DFT results

[DFT (PBEsol)] Si-site Al at the coincidence heterointerface of CoSi₂(111) (Si termination) with TaN(0001) (WC prototype, Ta termination), one solute atom per 0.86 nm², with TaN strained -2.2% and -2.2% to fit a 7:12 surface-cell match at 10.9° rotation (remark: not checked against measurements; an idealized interface, with no sites tried inside the TaN): minimum segregation energy over all sites, relative to a substitutional site in bulk CoSi₂ (negative if bound) = -0.36 eV
[one-shot HSE06 on r2SCAN+rVV10 orbitals and geometries] unsupported 5-cation-layer (110) slab cleaved from ferroelectric o-HfO₂ (Pca21), bare slab, polar direction along c (remark: not checked against measurements; the k-mesh can miss a band edge): depth of the valence band maximum below the higher of the two surface vacuum levels = 6.23 eV, surface ionization potential on the side where the vacuum level lies lower = 6.14 eV, depth of the conduction band minimum below the higher of the two surface vacuum levels = 1.57 eV, electron affinity χ at the face with the lower vacuum level = 1.48 eV, calculated band gap (counting any surface states) = 4.66 eV